First-principles data

SiH3N(CH3)2 on the Si/Ti-terminated C54 TiSi2(131) surface (a < b < c setting) by rev-vdW-DF2 (remark: some starts fell apart, so it may be short-lived) → minimum bond length from adsorbed-species nitrogen to surface titanium 2.14 Å, minimum bond length from adsorbed-species silicon to surface titanium 2.65 Å, minimum bond length from adsorbed-species hydrogen to surface titanium 1.82 Å, intra-adsorbate C–N bond length 1.48 Å, intra-adsorbate N–Si bond length 1.91 Å, max. Si-H bond length (adsorbate) 1.75 Å
Hf(NMe2)4 adsorbed on bare TiN(100), intact molecule, surface coverage 0.86 nm^-2 by r2SCAN+rVV10 → min. d(N–Ti), adsorbate N to surface Ti 2.28 Å, min. d(Hf–N), adsorbate Hf to surface N 2.29 Å, largest Hf-N bond length change upon adsorption 0.163 Å, largest C-N bond length change upon adsorption 0.021 Å